Simulation summary

compound & symmetry & method & bulk modulus K [GPa] \\
\hline
trigonal Rb$_{2}$Sn$_{2}$SbBi & P3m1 & r2SCAN & 23 \\